Task: estimate the B3LYP-D4/C-PCM with 12 explicit outer waters result for [Cu(C5H7O2)(OH)]− in water (T-shaped, singlet, ligand bound by 2 carbonyl O; ligand, in any protonation state: acetylacetonate).
Answer: mean bond length from Cu to the ligand's carbonyl O 2.067 Å, mean bond length from Cu to hydroxide 1.916 Å, number of hydrogen bonds donated to the outer waters 1 and number of hydrogen bonds accepted from the outer waters 6

Task: estimate the B3LYP-D4/C-PCM with 12 explicit outer waters result for aqueous [Cu(C5HF6O2)(H2O)2] (tetrahedral, singlet, ligand bound by 2 carbonyl O; ligand, in any protonation state: hexafluoroacetylacetonate).
Answer: mean bond length from Cu to the ligand's carbonyl O 2.077 Å, mean bond length from Cu to water 2.146 Å, number of hydrogen bonds donated to the outer waters 3 and number of hydrogen bonds accepted from the outer waters 4